First-principles data

According to PBEsol, bismuth orthophosphate (BiPO4) [C2] has a net magnetization of 0.00 μB/atom.